{"compound": "AlMoNb14", "space_group": "P4/mmm", "method": "DFT-r2SCAN", "unscreened plasma energy of free electrons [eV]": 5.59, "lowest plasmon [eV]": 11.53, "plasmonic quality −ε1/ε2 at 633 nm": 0.50, "sunlight absorbed by an opaque piece [%]": 31, "daylight through a 10 nm film [%]": 22, "width of hyperbolic range [eV]": 0.00}
{"compound": "Al12Mg16Zn", "space_group": "I-43m", "method": "DFT-r2SCAN", "unscreened plasma energy of free electrons [eV]": 4.58, "lowest plasmon [eV]": 12.96, "plasmonic quality −ε1/ε2 at 633 nm": 1.5, "sunlight absorbed by an opaque piece [%]": 17, "daylight through a 10 nm film [%]": 12, "mean interband ε2 from 800 to 2500 nm": 96}
{"compound": "MgPt4Si3Sr2", "space_group": "P-4m2", "method": "DFT-r2SCAN", "unscreened plasma energy of free electrons [eV]": 4.33, "least unscreened plasma energy over polarisations [eV]": 3.53, "lowest plasmon [eV]": 14.84, "plasmonic quality −ε1/ε2 at 633 nm": 0.66, "sunlight absorbed by an opaque piece [%]": 38, "daylight through a 10 nm film [%]": 41}
{"compound": "GaIrMg3", "space_group": "Pmmn", "method": "DFT-r2SCAN", "unscreened plasma energy of free electrons [eV]": 5.39, "least unscreened plasma energy over polarisations [eV]": 4.60, "lowest plasmon [eV]": 13.65, "plasmonic quality −ε1/ε2 at 633 nm": 0.01, "sunlight absorbed by an opaque piece [%]": 39, "daylight through a 10 nm film [%]": 23}
{"compound": "Rh2PdIn4", "space_group": "I4/mmm", "method": "DFT-r2SCAN", "unscreened plasma energy of free electrons [eV]": 5.54, "least unscreened plasma energy over polarisations [eV]": 4.44, "lowest plasmon [eV]": 11.77, "sunlight absorbed by an opaque piece [%]": 40, "daylight through a 10 nm film [%]": 38, "width of hyperbolic range [eV]": 0.00}
{"compound": "CaHf2N6Zr3", "space_group": "C2/m", "method": "DFT-r2SCAN", "unscreened plasma energy of free electrons [eV]": 4.92, "least unscreened plasma energy over polarisations [eV]": 4.29, "lowest plasmon [eV]": 2.69, "width of clear window above plasmon [eV]": 0.20, "plasmonic quality −ε1/ε2 at 633 nm": 3.6, "sunlight absorbed by an opaque piece [%]": 26}
{"compound": "Ga5Ni2Y", "space_group": "Immm", "method": "DFT-r2SCAN", "unscreened plasma energy of free electrons [eV]": 5.25, "least unscreened plasma energy over polarisations [eV]": 4.82, "lowest plasmon [eV]": 14.62, "sunlight absorbed by an opaque piece [%]": 40, "daylight through a 10 nm film [%]": 18, "width of hyperbolic range [eV]": 0.00}
{"compound": "Ba2LaS4Sr", "space_group": "P2/m", "method": "r²SCAN+rVV10", "unscreened plasma energy of free electrons [eV]": 3.14, "least unscreened plasma energy over polarisations [eV]": 2.96, "lowest plasmon [eV]": 1.39, "interband onset [eV]": 0.69, "width of clear window above plasmon [eV]": 2.11, "sunlight absorbed by an opaque piece [%]": 71}
{"compound": "Co3MnN4", "space_group": "I-42m", "method": "DFT-r2SCAN", "unscreened plasma energy of free electrons [eV]": 2.43, "least unscreened plasma energy over polarisations [eV]": 2.26, "lowest plasmon [eV]": 10.08, "plasmonic quality −ε1/ε2 at 633 nm": 0.10, "sunlight absorbed by an opaque piece [%]": 39, "daylight through a 10 nm film [%]": 22}
{"compound": "YPtB4", "space_group": "I4/mmm", "method": "DFT-r2SCAN", "unscreened plasma energy of free electrons [eV]": 2.73, "least unscreened plasma energy over polarisations [eV]": 2.55, "lowest plasmon [eV]": 19.35, "sunlight absorbed by an opaque piece [%]": 51, "daylight through a 10 nm film [%]": 31, "width of hyperbolic range [eV]": 0.00}
{"compound": "AuBa2Bi3Pd4", "space_group": "P-4m2", "method": "r²SCAN+rVV10", "unscreened plasma energy of free electrons [eV]": 3.88, "least unscreened plasma energy over polarisations [eV]": 2.55, "lowest plasmon [eV]": 10.75, "plasmonic quality −ε1/ε2 at 633 nm": 0.19, "sunlight absorbed by an opaque piece [%]": 46, "daylight through a 10 nm film [%]": 42}
{"compound": "Ga2PtY8", "space_group": "C2/m", "method": "DFT-r2SCAN", "unscreened plasma energy of free electrons [eV]": 1.76, "least unscreened plasma energy over polarisations [eV]": 1.63, "lowest plasmon [eV]": 12.60, "plasmonic quality −ε1/ε2 at 633 nm": 0.14, "sunlight absorbed by an opaque piece [%]": 44, "daylight through a 10 nm film [%]": 30}
{"compound": "AlCa2Zn", "space_group": "P4/mmm", "method": "DFT-r2SCAN", "unscreened plasma energy of free electrons [eV]": 5.41, "least unscreened plasma energy over polarisations [eV]": 4.75, "lowest plasmon [eV]": 11.74, "plasmonic quality −ε1/ε2 at 633 nm": 0.01, "sunlight absorbed by an opaque piece [%]": 34, "daylight through a 10 nm film [%]": 29}
{"compound": "Ir3Si4Zr2", "space_group": "Cmce", "method": "DFT-r2SCAN", "unscreened plasma energy of free electrons [eV]": 2.90, "least unscreened plasma energy over polarisations [eV]": 2.35, "lowest plasmon [eV]": 20.65, "sunlight absorbed by an opaque piece [%]": 48, "daylight through a 10 nm film [%]": 25, "width of hyperbolic range [eV]": 0.00}
{"compound": "Ti2CrIr", "space_group": "P4/mmm", "method": "DFT-r2SCAN", "unscreened plasma energy of free electrons [eV]": 4.26, "least unscreened plasma energy over polarisations [eV]": 4.21, "lowest plasmon [eV]": 14.08, "sunlight absorbed by an opaque piece [%]": 43, "daylight through a 10 nm film [%]": 15, "width of hyperbolic range [eV]": 0.00}
{"compound": "AuC2SSc4", "space_group": "P-6m2", "method": "DFT-r2SCAN", "unscreened plasma energy of free electrons [eV]": 2.44, "least unscreened plasma energy over polarisations [eV]": 1.00, "lowest plasmon [eV]": 10.03, "sunlight absorbed by an opaque piece [%]": 58, "daylight through a 10 nm film [%]": 22, "width of hyperbolic range [eV]": 0.00}
{"compound": "Al6CrHf", "space_group": "P4/mmm", "method": "DFT-r2SCAN", "unscreened plasma energy of free electrons [eV]": 4.75, "least unscreened plasma energy over polarisations [eV]": 4.64, "lowest plasmon [eV]": 16.70, "sunlight absorbed by an opaque piece [%]": 39, "daylight through a 10 nm film [%]": 17, "width of hyperbolic range [eV]": 0.00}
{"compound": "CaGa6Ni6", "space_group": "Immm", "method": "DFT-r2SCAN", "unscreened plasma energy of free electrons [eV]": 3.98, "least unscreened plasma energy over polarisations [eV]": 2.63, "lowest plasmon [eV]": 14.96, "plasmonic quality −ε1/ε2 at 633 nm": 0.60, "sunlight absorbed by an opaque piece [%]": 36, "daylight through a 10 nm film [%]": 33}
{"compound": "LaPdPtIn", "space_group": "R3m", "method": "DFT-r2SCAN", "unscreened plasma energy of free electrons [eV]": 5.08, "least unscreened plasma energy over polarisations [eV]": 3.59, "lowest plasmon [eV]": 11.58, "plasmonic quality −ε1/ε2 at 633 nm": 0.15, "sunlight absorbed by an opaque piece [%]": 40, "daylight through a 10 nm film [%]": 39}
{"compound": "CaCu6Mg6", "space_group": "Immm", "method": "DFT-r2SCAN", "unscreened plasma energy of free electrons [eV]": 5.90, "least unscreened plasma energy over polarisations [eV]": 5.75, "lowest plasmon [eV]": 11.04, "plasmonic quality −ε1/ε2 at 633 nm": 2.7, "sunlight absorbed by an opaque piece [%]": 18, "daylight through a 10 nm film [%]": 42}
{"compound": "GaInNi", "space_group": "F-43m", "method": "DFT-r2SCAN", "unscreened plasma energy of free electrons [eV]": 8.03, "lowest plasmon [eV]": 13.57, "plasmonic quality −ε1/ε2 at 633 nm": 0.31, "sunlight absorbed by an opaque piece [%]": 29, "daylight through a 10 nm film [%]": 32, "mean interband ε2 from 800 to 2500 nm": 14}
{"compound": "CuPt2Sn", "space_group": "I4/mmm", "method": "DFT-r2SCAN", "unscreened plasma energy of free electrons [eV]": 7.02, "least unscreened plasma energy over polarisations [eV]": 5.95, "lowest plasmon [eV]": 14.98, "plasmonic quality −ε1/ε2 at 633 nm": 0.04, "sunlight absorbed by an opaque piece [%]": 38, "daylight through a 10 nm film [%]": 33}
{"compound": "ScNi4Sb", "space_group": "F-43m", "method": "DFT-r2SCAN", "unscreened plasma energy of free electrons [eV]": 1.62, "least unscreened plasma energy over polarisations [eV]": 1.57, "sunlight absorbed by an opaque piece [%]": 39, "daylight through a 10 nm film [%]": 12, "mean interband ε2 from 800 to 2500 nm": 41}
{"compound": "La4BiAsTe2", "space_group": "P2/m", "method": "r²SCAN+rVV10", "unscreened plasma energy of free electrons [eV]": 3.35, "least unscreened plasma energy over polarisations [eV]": 3.22, "lowest plasmon [eV]": 1.25, "width of clear window above plasmon [eV]": 0.00, "sunlight absorbed by an opaque piece [%]": 64, "daylight through a 10 nm film [%]": 53}
{"compound": "TbTc2", "space_group": "P63/mmc", "method": "DFT-r2SCAN", "unscreened plasma energy of free electrons [eV]": 3.92, "least unscreened plasma energy over polarisations [eV]": 3.77, "lowest plasmon [eV]": 10.25, "plasmonic quality −ε1/ε2 at 633 nm": 0.24, "sunlight absorbed by an opaque piece [%]": 32, "daylight through a 10 nm film [%]": 15}
{"compound": "AlCa2Rh2", "space_group": "Immm", "method": "DFT-r2SCAN", "unscreened plasma energy of free electrons [eV]": 4.86, "least unscreened plasma energy over polarisations [eV]": 3.52, "lowest plasmon [eV]": 8.25, "sunlight absorbed by an opaque piece [%]": 46, "daylight through a 10 nm film [%]": 35, "width of hyperbolic range [eV]": 0.31}
{"compound": "CoPd6Cu", "space_group": "P4/mmm", "method": "DFT-r2SCAN", "unscreened plasma energy of free electrons [eV]": 6.05, "least unscreened plasma energy over polarisations [eV]": 5.65, "lowest plasmon [eV]": 7.70, "plasmonic quality −ε1/ε2 at 633 nm": 0.74, "sunlight absorbed by an opaque piece [%]": 28, "daylight through a 10 nm film [%]": 22}
{"compound": "Lu2PtSi", "space_group": "Amm2", "method": "DFT-r2SCAN", "unscreened plasma energy of free electrons [eV]": 3.29, "least unscreened plasma energy over polarisations [eV]": 2.14, "lowest plasmon [eV]": 15.51, "sunlight absorbed by an opaque piece [%]": 45, "daylight through a 10 nm film [%]": 25, "width of hyperbolic range [eV]": 0.00}
{"compound": "AlFePt", "space_group": "Cmcm", "method": "DFT-r2SCAN", "unscreened plasma energy of free electrons [eV]": 5.47, "least unscreened plasma energy over polarisations [eV]": 3.91, "lowest plasmon [eV]": 19.85, "plasmonic quality −ε1/ε2 at 633 nm": 0.39, "sunlight absorbed by an opaque piece [%]": 39, "daylight through a 10 nm film [%]": 31}
{"compound": "Ir4La2Sn3Zn", "space_group": "P-4m2", "method": "DFT-r2SCAN", "unscreened plasma energy of free electrons [eV]": 3.53, "least unscreened plasma energy over polarisations [eV]": 2.90, "lowest plasmon [eV]": 13.87, "sunlight absorbed by an opaque piece [%]": 45, "daylight through a 10 nm film [%]": 24, "width of hyperbolic range [eV]": 0.00}
{"compound": "Li2NiAl8", "space_group": "P4/mmm", "method": "DFT-r2SCAN", "unscreened plasma energy of free electrons [eV]": 6.04, "least unscreened plasma energy over polarisations [eV]": 5.26, "lowest plasmon [eV]": 15.40, "plasmonic quality −ε1/ε2 at 633 nm": 0.64, "sunlight absorbed by an opaque piece [%]": 26, "daylight through a 10 nm film [%]": 14}
{"compound": "Laves phase Cu3Mg2Si", "method": "DFT-r2SCAN", "unscreened plasma energy of free electrons [eV]": 5.42, "least unscreened plasma energy over polarisations [eV]": 4.61, "lowest plasmon [eV]": 16.07, "sunlight absorbed by an opaque piece [%]": 38, "daylight through a 10 nm film [%]": 15, "width of hyperbolic range [eV]": 0.00}